At the r2SCAN+rVV10 level, a shorted capacitor of tetragonal (P4mm) PbTiO3 (001) between Pt(001) electrodes (9 cation planes thick, ending in PbO, fcc Pt strained to fit the film, abrupt single-domain model, at the interface that the polarization points toward) (remark: not checked against measurements) shows a density of atomic contacts across the interface between film-side Pb and electrode-side Pt of 6.6 per nm², a d$_{min}$(Pb_film–Pt_electrode) of 2.67 Å and an avg. contact length, film Pb to electrode Pt of 2.67 Å.